Simulation summary

Q: What does GGA-PBEsol give for the Zr$_2$PbC MAX phase(11$\bar{2}$0) surface (6.7-Å-thick slab)?
A: The surface energy per unit area is 2.02 J m⁻².

Q: What does r²SCAN give for Si$_\text{C}$ (next to 2 Ta and 4 Ti) in tetragonal tantalum titanium carbide TaTi$_4$C$_5$ (I4/m) (1/15 substitution)?
A: The substitutional energy is 3.91 eV.

Task: estimate the WC result for a neutral In vacancy in Li2InGaSe4 (I-4) (40-atom cell).
Answer: net μ$_{spin}$ per cell 1 μ_B and largest local spin magnetic moment μ$_{spin}$ 0.185 μ_B

Task: estimate the r²SCAN result for monoclinic hafnium tantalum niobium carbide Hf$_3$TaNb$_3$C$_7$ (Cm).
Answer: a 5.563 angstrom, lattice constant b 3.212 angstrom and cell parameter along the c axis 18.46 angstrom

Task: estimate the GGA-PBEsol result for Rh$_\text{Pt}^{0}$ in rhombohedral intermetallic Sr$_2$Rh$_3$Pt (R$\bar{3}$m) (24-site supercell).
Answer: density of states N(E) averaged over approximately E$_F$ ± 0.4 eV 1.024 states/eV per atom

Task: estimate the HSE result for cubic manganese rhodium cobalt silicide MnRhCoSi (F$\bar{4}$3m).
Answer: density of states N(E) averaged over approximately E$_F$ ± 0.4 eV 0.227 states/eV per atom, DOS spin polarization near E$_F$ 52.41 % and largest local spin magnetic moment μ$_{spin}$ 3.807 μ_B

Q: What does HSE give for the monoclinic KCaBrI$_2$(010) surface (P2$_1$/m) (9.2-Å-thick slab)?
A: The VBM depth below vacuum is 6.83 eV.

Q: What does GGA-PBEsol give for a neutral Si interstitial in Ca2Al3Si4 (P21) (36-atom cell, from the pure elements)?
A: The defect formation enthalpy ΔH$_f$ is 2.02 eV.

Q: What does r²SCAN give for Ti$_\text{Ge}^{0}$ in orthorhombic Ti$_5$Ge$_2$Si (Fmmm) (32-site supercell)?
A: The density of states N(E) averaged over approximately E$_F$ ± 0.4 eV is 0.941 states/eV per atom.

Task: estimate the HSE result for the monoclinic Tl$_2$ReCl$_2$Br$_4$(110) surface (C2/m) (23.0-Å-thick slab) (remark: not the ground state).
Answer: total magnetic moment per atom 0.33 μB/atom

Q: What does GGA-PBEsol give for the orthorhombic sodium phosphide NaP(001) surface (P2$_1$2$_1$2$_1$) (10.0-Å-thick slab)?
A: The VBM depth below vacuum is 2.66 eV.

Q: What does HSE give for the (110) surface of TiV2Ru (F-43m) (4.2 Å film)?
A: The E$_{vac}$ − E$_F$ is 4.36 eV.

Task: estimate the TM result for v$_\text{Si}^{0}$ in tetragonal platinum aluminum silicide Pt$_5$AlSi (P4/mmm) (28-site supercell).
Answer: density of states N(E) averaged over approximately E$_F$ ± 0.4 eV 0.640 states/eV per atom

Q: What does PET-OMat-S (machine-learned potential) give for tetragonal intermetallic TaW$_2$Co$_{12}$ (I4/m)?
A: The cell volume per atom is 11.7 Å³/atom.

Q: What does BEEF-vdW give for monoclinic gold tin antimonide AuSn$_3$Sb (P2$_1$/c)?
A: The density of states N(E) averaged over approximately E$_F$ ± 0.4 eV is 0.414 states/eV per atom.

Task: estimate the GAM result for Cd$_\text{Mg}$ (site 2 of 2) in orthorhombic intermetallic Mg$_4$NiZn (Fmmm) (1/16 substitution).
Answer: density of states N(E) averaged over approximately E$_F$ ± 0.4 eV 0.411 states/eV per atom